Calculated properties

1. monoclinic HfO2 in P21/c, In on Hf's site next to Zr on Hf's site: HSE (remark: the host may rearrange around In_Hf(+1)) binding energy (positive if they attract) (In_Hf(+1) + Zr_Hf(0) → In_Hf–Zr_Hf(+1)) -0.03 eV
2. monoclinic O₂Zr in No. 14, complex of a substitutional chlorine impurity at the oxygen site and a substitutional tantalum impurity at the zirconium site: r²SCAN binding energy (positive if they attract) (Cl_O(+1) + Ta_Zr(+1) → Cl_O–Ta_Zr(+2)) -0.27 eV, binding energy (positive if they attract) (Cl_O(+1) + Ta_Zr(0) → Cl_O–Ta_Zr(+1)) 0.20 eV, binding energy (positive if they attract) (Cl_O(0) + Ta_Zr(0) → Cl_O–Ta_Zr(0)) 0.47 eV
3. α-quartz O₂Si, complex of a substitutional boron impurity at the silicon site and the copper interstitial: PBE0 binding energy (positive if they attract) (B_Si(0) + Cu_i(+1) → B_Si–Cu_i(+1)) 2.35 eV, binding energy (positive if they attract) (B_Si(-1) + Cu_i(+1) → B_Si–Cu_i(0)) 1.56 eV
4. corundum (Al₂O₃), complex of a substitutional lanthanum impurity at the aluminum site and the hydrogen interstitial: r²SCAN (remark: the host may rearrange around La_Al–H_i(+3)) binding energy (positive if they attract) (La_Al(+2) + H_i(+1) → La_Al–H_i(+3)) -0.31 eV
5. β-Ga2O3 in C2/m, C on O's site next to In on Ga's site: HSE binding energy (positive if they attract) (C_O(+3) + In_Ga(0) → C_O–In_Ga(+3)) -0.09 eV, binding energy (positive if they attract) (C_O(0) + In_Ga(0) → C_O–In_Ga(0)) -0.18 eV, binding energy (positive if they attract) (C_O(-1) + In_Ga(0) → C_O–In_Ga(-1)) -0.23 eV, binding energy (positive if they attract) (C_O(-2) + In_Ga(0) → C_O–In_Ga(-2)) -0.04 eV
6. ordered Hf₀.₅Zr₀.₅O₂ in No. 7, complex of a substitutional aluminum impurity at the hafnium site and a substitutional titanium impurity at the hafnium site, modeled as an ordered alloy: HSE (remark: Al_Hf–Ti_Hf(+1) can rearrange into a lower defect; Al_Hf–Ti_Hf can rearrange into a lower defect; the host may rearrange around Al_Hf–Ti_Hf(+1); the host may rearrange around Al_Hf(+1); the host may rearrange around Ti_Hf(+2)) binding energy (positive if they attract) (Fermi level at the host's own trapped hole's level) 0.07 eV
7. 4H-CSi, complex of a substitutional chlorine impurity at the carbon site and a carbon monovacancy: r²SCAN binding energy (positive if they attract) (Cl_C(+3) + v_C(0) → Cl_C–v_C(+3)) 1.47 eV, binding energy (positive if they attract) (Cl_C(+2) + v_C(0) → Cl_C–v_C(+2)) 2.21 eV
8. β-N₄Si₃, complex of a substitutional phosphorus impurity at the silicon site and a silicon monovacancy: PBE0 (remark: P_Si–v_Si(-5) may not be converged; P_Si–v_Si can rearrange into a lower defect; v_Si(-4) may not be converged; v_Si can rearrange into a lower defect) binding energy (positive if they attract) (P_Si(-1) + v_Si(-4) → P_Si–v_Si(-5)) -0.47 eV